With DFT-r2SCAN, we obtain for NbInO4 in Pnc2, #30 a powder d of 3.49 pm/V, a largest d with pump and harmonic polarised alike of 4.47 pm/V and a Miller ratio of 0.063 pm/V.